First-principles data

When a free-standing (011) film of 8 cation layers cut from monoclinic (P21/c) ZrO2 (in-plane lattice relaxed, with areas as cut, bare) is calculated with r2SCAN+rVV10 (remark: not checked against measurements), the bond length averaged over cation layer 1 as counted from each of the two surfaces is 2.077 angstrom, the bond length averaged over cation layer 2 as counted from each of the two surfaces is 2.133 angstrom, the bond length averaged over cation layer 3 as counted from each of the two surfaces is 2.143 angstrom and the bond length averaged over cation layer 4 as counted from each of the two surfaces is 2.145 angstrom.
When a substrate-free Hf0.5Zr0.5O2 film 5 cation layers thick, cut parallel to the (-111) plane of the monoclinic P21/c crystal (alternating Hf and Zr planes, 1 H2O adsorbed per 44 Å² cell on each surface) is calculated with r2SCAN+rVV10 (remark: not checked against measurements; sensitive to the arrangement of H), the mean metal–ligand bond distance ⟨d⟩ in metal layer 1 numbered from the termination with the higher vacuum level is 2.130 angstrom, the mean metal–ligand bond distance ⟨d⟩ in metal layer 2 numbered from the termination with the higher vacuum level is 2.133 angstrom, the mean metal–ligand bond distance ⟨d⟩ in metal layer 3 numbered from the termination with the higher vacuum level is 2.132 angstrom, the mean metal–ligand bond distance ⟨d⟩ in metal layer 4 numbered from the termination with the higher vacuum level is 2.133 angstrom and the mean metal–ligand bond distance ⟨d⟩ in metal layer 5 numbered from the termination with the higher vacuum level is 2.146 angstrom.